Calculated properties

Q: What does LAK on r2SCAN geometries give for an O atom (neighbours Ga at 1.86 Å (which has 4 O), In at 2.10 Å (5 O), In at 2.10 Å (4 O); 2.46 Å from the defect) at interstitial H (charge 0; as H on metal; nearest metals Zn at 1.8 Å, In at 2.2 Å, In at 3.0 Å, Zn at 3.1 Å and Zn at 3.3 Å) in amorphous InGaZnO4 of low density (5.53 g/cm³) (remark: a learned potential made the glass; the structure isn't a minimum in HSE06; this form is never the stable one in HSE06)?
A: The ¹⁷O isotropic hyperfine coupling constant is -23.0 MHz, the smallest-magnitude principal value of the ¹⁷O hyperfine tensor is -14.1 MHz, the principal ¹⁷O hyperfine coupling constant of intermediate magnitude is -14.3 MHz and the largest-magnitude principal value of the ¹⁷O hyperfine tensor is -40.5 MHz.